Computed values

Q: What does DFT (LDA) give for Hf₃TaP₄ (No. 156)?
A: The atomic volume is 16.8 Å3/atom.